First-principles data

Q: What does r2SCAN+rVV10 give for In-doped monoclinic Hf₀.₅Zr₀.₅O₂ (P21/c) with In on 12.5% of cation sites and charge-compensating vacancies on 3.12% of O sites (zero stress, one Hf₁₄Zr₁₄In₄O₆₂ special quasirandom structure (SQS))?
A: The mean Born effective charge of In is 3.55 e, the mean Born effective charge of Hf is 5.07 e, the mean Born effective charge of Zr is 5.22 e and the mean Born effective charge of O is -2.55 e.

Q: What does r2SCAN+rVV10 give for monoclinic (P21/c) ZrO2 with In on 6.25% of the cation sites and Nb on 6.25% of the cation sites (stress-free, one quasi-random Zr28In2Nb2O64 cell)?
A: The mean Born effective charge of In is 3.72 e, the mean Born effective charge of Zr is 5.32 e, the mean Born effective charge of Nb is 6.31 e and the mean Born effective charge of O is -2.64 e.